Simulation summary

| Crystal | Symmetry | Case | Theory | Result |
|---|---|---|---|---|
| Zr4Sb2AsP | P-3m1 | (11-20) surface, 9.6 Å film | SOGGA | electronic DOS in a window of about ±0.2 eV centered on the Fermi energy 0.490 states/eV per atom |
| Ga3P2As | Cc | (010) surface, 17.5 Å film | GGA-PBEsol | ionisation energy 5.13 eV |
| Mg2ZnS2Se | Cmc21 | (110) surface, 6.0 Å film | GGA-PBEsol | conduction band minimum below the vacuum level 3.32 eV |
| Ta3VW4 | P4/mmm | (110) surface, 6.7 Å film | PET-OMAD-S (machine-learned potential) | surface energy per unit area 3.08 J m-2 |